AgCu3I4 (I-42m, No. 121) / r²SCAN / K_0: 39 GPa
Sr3Ge4Se (I4/mcm, No. 140) / HSE06 / computed energy gap: 0.9 eV